Computed values

When Nb3W2Mo in P2/m, No. 10 is calculated with r2SCAN, the avg. 1NN shell distance (Nb site) is 2.955 Å.

We ran PBEsol on CdSiF6 in Fm-3m, No. 225 (under 16 GPa pressure) and found that its atomic volume is 13.0 A^3/atom.